a learned potential, harmonic, on a structure that the potential relaxed and DFT didn't predicts that BaSb<sub>2</sub>O<sub>4</sub> (Pbcn, no. 60) has a wavenumber of the lowest-lying q = 0 optical phonon computed with an ML potential (negative for an unstable mode) of -24 1/cm, a highest Γ-point phonon frequency without LO-TO splitting (machine-learning potential) of 666 1/cm, a lowest cell-doubling zone-boundary phonon frequency (MLIP, imaginary modes shown as negative) of 8 1/cm, a frequency of the most unstable phonon mode with a machine-learned interatomic potential (negative, or 0 if all modes are stable) of -24 1/cm and a phonon ω<sub>max</sub> (MLIP) of 674 1/cm. r2SCAN meta-GGA gives V<sub>4</sub>Os<sub>2</sub>BeGa (Pm, no. 6) a ΔH<sub>f</sub> of -0.34 eV per atom. r2SCAN meta-GGA predicts that Li<sub>4</sub>CaAs<sub>2</sub> (P6<sub>3</sub>/mmc, no. 194) has a ΔH<sub>f</sub> of -0.95 eV per atom. self-consistent phonons (a learned potential corrected by PBEsol, on DFT's structure as the potential relaxed it when warm) gives Ra<sub>2</sub>ZrTiO<sub>6</sub> (Amm2, no. 38) (temperature: 1000) a lowest static phonon frequency in the superlattice at 1000 K (SCPH, PBEsol-corrected potential) of 47 1/cm, a static-limit frequency of the softest cell-doubling zone-boundary mode at 1000 K from SCPH with a PBEsol-corrected interatomic potential of 54 1/cm, a static SCPH frequency of the lowest Γ-point optical mode at 1000 K with a PBEsol-corrected potential of 72 1/cm, a static frequency of the lowest zone-centre optic mode, provided it is polar, at 1000 K from SCPH using a potential corrected to PBEsol of 72 1/cm, an anharmonicity score σ^A at T = 1000 K from SCPH using an ML potential corrected to PBEsol of 0.37 and a phonon free energy F<sub>ph</sub> (1000 K, SCPH, PBEsol-corrected machine-learning force field) of -273.5 meV/atom. r2SCAN meta-GGA gives Fe<sub>2</sub>TiGa (Fm-3m, no. 225) a magnetic moment of 0.92 μB/atom. r2SCAN meta-GGA gives Hf<sub>3</sub>Rh<sub>3</sub>Ge<sub>2</sub>Sb (P-62m, no. 189) a magnetic moment of 0.00 μB/atom. DFT (PBE) predicts that NiPt2Zn (I4/mmm) has a ΔH<sub>f</sub> of -0.31 eV per atom. r2SCAN meta-GGA predicts that CaLaNiN<sub>2</sub> (Cmcm, no. 63) has an atomic volume of 17.2 Å^3/atom. r2SCAN meta-GGA predicts that Cs<sub>3</sub>K<sub>4</sub>Pb<sub>8</sub> (R-3m, no. 166) has a crystallographic density D<sub>x</sub> of 5.40 g/cm^3, a formation energy ΔE<sub>cp</sub> relative to the most competing phases of 51 meV/atom, a crystal binding energy relative to isolated atoms of 2.19 eV per atom and a total density of states (TDOS) at E<sub>F</sub> of 0.43 per eV per atom. r2SCAN+U+rVV10 predicts that Cs2MoCl6 (I4/mmm) has a magnetic moment of 0.00 μB/atom. r2SCAN meta-GGA gives PbCuF6 (P-1) an atomic volume of 13.8 Å^3/atom. Measurements on SrO (Fm-3m) find a band gap of 5.8 eV. HSE06 hybrid DFT gives strontia (SrO) (P6<sub>3</sub>/mmc, no. 194) a calculated energy band gap of 4.53 eV.